Calculated properties

reaction ScCpCl* → Sc(Cp)* + Cl* on Sc/Si-terminated ScSi(010) (axes c < a < b) by rev-vdW-DF2 (remark: this method puts whole depositions too far uphill; the program warned about an electronic state) → reaction energy E_rxn, non-interacting separate adsorbates 0.78 eV
tetragonal hafnium silicate [I4₁/amd], B_Si defect, charge-state-specific ground-state geometry by HSE (remark: the supercell may bias an open shell's anisotropy; not checked against measurements) → formation energy change ΔE_form of the defect in charge state 0 for a -1.5% hydrostatic change in cell volume -127 meV, formation energy change ΔE_form of the defect in charge state 0 for a +1.5% hydrostatic change in cell volume 117 meV, ΔE_form (-2% biaxial strain, (001) plane, q = 0) -131 meV, ΔE_form (+2% biaxial strain, (001) plane, q = 0) 53 meV, change in defect formation energy at -1% strain under uniaxial stress along [100] for charge state 0, most favorable orientation -59 meV, change in defect formation energy at +1% strain under uniaxial stress along [100] for charge state 0, most favorable orientation -16 meV
Zr2Cu [I4/mmm], r2SCAN structure by HSE (remark: the lattice has imaginary phonons at 295 K in one or more functionals) → areal ballistic conductance for transport normal to the (001) plane 0.310 ×10¹⁵ S/m², areal ballistic conductance for transport normal to the (100) plane 0.490 ×10¹⁵ S/m², areal ballistic conductance for transport normal to the (110) plane 0.472 ×10¹⁵ S/m², areal ballistic conductance for transport normal to the (101) plane 0.480 ×10¹⁵ S/m², areal ballistic conductance for transport normal to the (111) plane 0.471 ×10¹⁵ S/m²
reaction Ni(dmap)2(g) + SiH4(g) → NiSi(s) + 2 CH3N(CH3)CH2C(CH3)O(g) + 3 H2(g), dmap: 1-dimethylamino-2-propoxide by rev-vdW-DF2 (remark: this method missed its lab check, putting depositions too far uphill) → electronic energy of reaction -0.18 eV, reaction Gibbs energy at 200 °C with all gaseous species at partial pressures of 1 bar -2.94 eV, reaction Gibbs energy at 300 °C with all gaseous species at partial pressures of 1 bar -3.43 eV, reaction Gibbs energy at 400 °C with all gaseous species at partial pressures of 1 bar -3.93 eV
ZnO (wurtzite, P6_3mc), (0001) epitaxial film, in-plane biaxial strain +1% by GGA-PBEsol (remark: not checked against measurements) → static k value perpendicular to the c-axis at fixed strain 10.23, static relative permittivity εr along c at constant strain 11.10
OH-terminated amorphous SiO₂ (4.1 OH nm⁻²), band of the bend of OH bonded to Si (mixed with the Si-O stretch of OH bonded to Si; motion of the slab's own bonds; the 4th highest in wavenumber of 4 such; one mode per cell) at the reacting site after the step O-H* + O-MoCl4* → (O)2MoCl3* + HCl (earlier: MoCl5 binds at O-H and loses Cl as HCl), slab model with a cell area of 1.5 nm² by GGA-PBEsol (remark: not checked against measurements; one small patch, and a learned potential made the glass; the product may have lower forms) → absolute IR intensity A per cell (E-field perpendicular to the surface) 0.7 km/mol
pair of Pt(111) electrodes separated by amorphous HfO₂, O atom (bonded to 3 Hf at 2.00 to 2.10 Å; 3.4 Å into the amorphous HfO2 from the electrode's outer plane) in a stack by PBEsol ΔSCF on r2SCAN geometries (remark: atoms' shifts narrowly missed their lab check; one small model of the interface; the stack has a lower, rebuilt form; the shift's zero is unsure by a few tenths of an eV) → O 1s BE shift (reference: mean peak position in amorphous HfO₂, 3–5.5 Å from the metal) -0.23 eV, initial-state contribution to the O 1s core-level shift relative to the mean line in the amorphous HfO₂ at 3 to 5.5 Å from the metal -0.22 eV, final-state contribution to the O 1s core-level shift relative to the mean line in amorphous HfO₂ 3 to 5.5 Å from the metal -0.01 eV
N on O's site in amorphous In-Ga oxide (In:Ga = 1:1), at an O site originally bonded to Ga at 1.89 Å, Ga at 1.92 Å, In at 2.16 Å, Ga at 2.20 Å by HISS (remark: a learned potential made the glass; not checked against measurements, and a related check on crystals missed; a single hole may be bound too weakly; one site in one model; includes a lasting rearrangement of the glass) → U_eff -0.12 eV
SiN:H (amorphous, H content 20 at.%, model Si₄₄N₆₂H₂₆), reaction Si-H + HF → Si-F + H2 of one molecule with one Si-H bond, one 1.48 Å bond chosen for a low-energy saddle point, first shell of the attacked Si: H at 1.48 Å and N at 1.69, 1.72 and 1.78 Å, first shell of the leaving H: 1 Si by r2SCAN+rVV10 (remark: the glass is a bond-switching model) → ZPE correction to the energy of the unreacted molecule next to the bond (relative to the free gas and bare glass) 0.05 eV, zero-point energy correction to the energy of reaction (from the gas-phase molecule and the empty glass, with the by-product released as free gas) -0.14 eV
GaN (wurtzite), Mg content 8.33% and Ti content 8.33% of cation sites, (0001) film, biaxial strain ε = -2%, one quasi-random cation arrangement in a Ga₄₀Mg₄Ti₄N₄₈ cell by r²SCAN (remark: the same calculation in r2SCAN+rVV10 missed its lab check) → basal-plane high-frequency permittivity ε∞,11, 3 ∥ c 5.49, ε∞ parallel to c 5.84
gas-phase dissociation SiH3Et → SiH2Et + H by B2GP-PLYP-D3(BJ)//ωB97X-D3(BJ) (remark: not checked against measurements) → BDE(0 K) 3.84 eV
Al in place of Hf paired with a vacancy of O at the 180° domain wall on (100) in polar orthorhombic (Pca21) Hf0.5Zr0.5O2, with the tetragonal pattern reversed and the polar layers in register, cations ordered in planes that alternate along c, charge +1, defect at (0, 0, 0) and (0.25, -0.25, -0.25) of the non-polar parent's cell, 3-fold O site, one defect per 51 Å² of wall by HSE06 on r2SCAN+rVV10 geometries (remark: not checked against measurements; the defect partly reverses its neighbours; the defect changes its form as the wall passes; a layer can be half reversed, so the wall's places are only nominal; the wall slides freely from some places; the wall is held partway through a step, so it depends on the defects' spacing; uncorrected for its images' field, which can attract the wall) → E_bind (defect–wall, positive when attractive) 1.242 eV
gaseous RhHCl2, name: dichlorohydridorhodium by ωB97M-V//ωB97X-D3(BJ) (remark: a ground state's spin is unsure) → S–T gap E_singlet − E_triplet (without ZPVE) 0.07 eV
clean RuAl(110) surface, surface Al atom (bonded to 6 Ru and 3 Al, and to C and W of the adsorbate; 0.1 Å below the adsorbate-free surface's top heavy atom) beside intact adsorbed W(CO)6, adsorbed at a surface density of 1.00 × 10¹⁴ per cm² by r2SCAN+rVV10 (remark: at best metastable, as a reacted form is lower) → minimum Al–Ru bond length 2.48 Å, length of the longest aluminum–ruthenium bond 2.65 Å, minimum bond distance r_min(Al–Al) 2.88 Å, max. Al-Al bond distance 2.94 Å, Al–C(ads) bond length 2.36 Å, Al–W(ads) bond length 2.82 Å
Si–Cl bond cleavage in SiCl(OH)₂-Cl by OH⁻ in aqueous solution, microsolvated by 3 extra waters, 1 mol/L etchant, associative route, not the most favorable path found by LC-ωPBE-D3(BJ)/SMD//B3LYP-D4 (remark: this method missed its lab check) → Gibbs free energy of activation ΔG‡ at 25 °C for the greatest climb from the reactants or any previously reached minimum 54.9 kJ/mol
cubic ruthenium [Fm-3m], under uniaxial tension along [111], all other stress components relaxed by r²SCAN → elastic modulus E in the small-strain limit 610 GPa